[r²SCAN] NaLaY6Zr2N10 in P-6m2: ΔHf = -1.8 eV atom⁻¹
[r²SCAN] TmRu in Pm-3m: mean atomic volume = 18 Å3/atom
[r²SCAN] Rh4GeAs3 in Pm, interstitial helium: net cell magnetic moment change ΔM for one added He atom = 0.00 μB
[r²SCAN+rVV10] RbSn30MoSe32 in P1: ρ_calc = 5.97 g/cm3, formation energy with respect to competing phases = 36 meV per atom
[r²SCAN] A15 Zr3Sn: modulus of rigidity = 48 GPa, E = 126 GPa
[r²SCAN] Ti3Mo2 in R-3m: ΔHf = -0.1 eV atom⁻¹
[r²SCAN+U] LiNi16IrO18 in P-31m: ΔHf = -1.2 eV atom⁻¹
[r²SCAN] Rb3YIrO6 in R-3c: mean atomic volume = 18 Å3/atom
[r²SCAN] V5S6 in C2/m: ΔHf = -1.3 eV atom⁻¹
[r²SCAN] TlLuZr2O6 in R-3: magnetic moment = 0.0 μB per atom
[r²SCAN] Mg10AlSi8AsP20 in I-4: mean atomic volume = 21 Å3/atom
[rev-vdW-DF2] ZrSn2Se4 in Pnma: magnetic moment = 0.0 μB per atom